r²SCAN gives GeSi3C3Sn in Pmm2 a cell volume per atom of 14 Å^3/atom.
GGA-PBE gives an Al₂ZrSrGe₂(010) slab in #44 (6.4 Å thick) a WF of 3.7 eV.
LAK predicts that TaVN2 in Cm (remark: doubtful) has a mean density of states in a window of roughly ±0.4 eV centred on EF of 0.208 states/eV per atom.
GGA-PBEsol gives LuYSi₂O₇ in #5 an effective mass of electrons of 0.48 m0.
GGA-PBE gives In₂AsN in #115 (remark: doubtful) a mean density of states in a window of roughly ±0.4 eV centred on EF of 0.151 states/eV per atom.
GGA-PBEsol predicts that Ta₂ScYO₈ in #3 has an average distance from Ta to its 4 nearest neighbors of 1.940 Å.
HSEsol predicts that a (100)-oriented slab of magnesium metasilicate (thickness: approx. 12 Å, indexing: ordered cell, substitution: Se for outermost O) has a calculated direct band gap of 1.804 eV.
LDA gives the (001) surface of W2MoSi6 in C222 (19.9 Å film) a WF of 4.7 eV.
MACE-MPA-0 (machine-learned potential) gives Pb substituting for Bi in Ni2AsBi in P-6m2 (1 in 8) a substitutional energy of 0.2 eV.
GGA-PBE predicts that a neutral Hf vacancy in C15 HfZn2 in Fd-3m (24-atom cell) has a mean radial shift ⟨Δr⟩ of the defect's first neighbours (negative if inward) of -0.023 Å and a maximum host-atom displacement Δr_max of 0.189 Å.
GGA-PBE gives a WTa(010) slab in #65 (4.6 Å thick) a WF of 4.7 eV.
SevenNet-l3i5 (machine-learned potential) gives an Al₃Ir(010) slab in #12 (7.3 Å thick) a surface formation energy of 1.5 J/m^2.
GGA-PBEsol predicts that a (110) film of SnPtTe4 (about 11 Å thick ({100} on the underlying cubic axes), with Ti for the outermost Pt) has an ionization potential of 5.0 eV.
MACE-MPA-0+D3(BJ) (machine-learned potential) gives Ga₄TeSe₂S in #8 a formation enthalpy of -0.5 eV/atom.
PBE+D3(BJ) predicts that a neutral H interstitial in BaCd2Sb2 in P-3m1 (30-atom cell, from the pure elements) (remark: doubtful: it includes the strain energy of another functional's geometry) has an E_f of 1.0 eV.
LDA predicts that TiTaC2 in R-3m has a mean density of states in a window of roughly ±0.2 eV centred on EF of 0.295 states/eV per atom and a ⟨vF⟩ of 6.822 10⁵ m/s.
r²SCAN predicts that Zr₂YLaO₇ in #74 has a formation enthalpy of -3.9 eV/atom.
GGA-PBE predicts that an In₄CuAg(100) slab in #97 (6.9 Å thick) has a surface formation energy of 0.5 J/m^2.
PBE+D3(BJ) gives a Zn dopant on a Ga site (next to 3 Ge and 1 Se) in Ga₂GeSe in #160 (1 of 32 replaced) a mean density of states in a window of roughly ±0.4 eV centred on EF of 0.166 states/eV per atom.
SCAN predicts that the (001) surface of Ga2Ge2O7 in C2/c (13.9 Å film) (remark: doubtful: it includes the strain energy of another functional's geometry) has a surface formation energy of 1.1 J/m^2.
r²SCAN predicts that Sr3GaN3 in P63/m has a polycrystalline shear modulus in the Voigt-Reuss-Hill approximation of 41.17 GPa, an E_Hill of 102.6 GPa, a second-order elastic constant C11 of 120.0 GPa, a second-order elastic constant C12 of 32.26 GPa, a second-order elastic constant C13 of 42.61 GPa and a second-order elastic constant C33 of 133.0 GPa.
r²SCAN+rVV10 gives a sheet of BiSbS3 in R3m (1 layer) (remark: doubtful: it includes the strain energy of another functional's geometry) a formation enthalpy of -0.3 eV/atom.
GGA-PBEsol gives a P dopant on a Se site in Janus SnSSe in #156 (doped with 16.7% phosphorus and biaxially strained by +0.75% in the (0001) plane) (remark: doubtful) a total spin moment ms of the cell of 0.002 Bohr magnetons and a largest local magnetic moment (spin contribution) of 0.000 Bohr magnetons.
HSE06@PBE predicts that a SnPbSe₂(112̄0) slab in #166 (8.5 Å thick) has a calculated band-gap energy of 1.2 eV.
r²SCAN gives a 2H-gallium antimonide(101̄0) slab (7.5 Å thick) a mean distance to the closest neighbouring atom of 2.615 Å, a z_max − z_min of the slab's atomic positions of 5.592 Å and a shortest nearest-neighbor distance of 2.580 Å.
r²SCAN predicts that PtNiGeSi in P21/m has a cell volume per atom of 14 Å^3/atom.
LDA predicts that In4As2PSb in P-42m has a bulk modulus K of 58 GPa.
GFN1-xTB (tight binding) predicts that a neutral C vacancy defect in Si₂CGe in #160 (28-atom supercell) has a mean density of states in a window of roughly ±0.4 eV centred on EF of 0.269 states/eV per atom.
r²SCAN gives a Zn dopant on an Al site (next to 11 Al, 2 Cu and 2 Ir) in Al₈Cu₃Ir in #21 (12.5% Zn substitution) a mean density of states in a window of roughly ±0.4 eV centred on EF of 0.345 states/eV per atom.
HSE gives a GaCu₂ScO₄(112̄0) slab in #164 (6.2 Å thick) an ionization potential of 5.1 eV.
GGA-PBE predicts that a Sn dopant on a Sb site in AlInPSb in #160 (1 of 7 replaced) has a mean density of states in a window of roughly ±0.4 eV centred on EF of 0.155 states/eV per atom.
PBE+D3(BJ) gives the (10-10) surface of LuF3 in P-3m1 (13.2 Å film) an EA of 2.0 eV.